Calculated properties

VRuRh2 in P4/mmm
functional: r2SCAN
single-crystal elastic constant C11: 428 GPa
single-crystal elastic constant C12: 234 GPa
single-crystal elastic constant C13: 203 GPa
single-crystal elastic constant C33: 453 GPa
single-crystal elastic constant C44: 214 GPa
single-crystal elastic constant C66: 232 GPa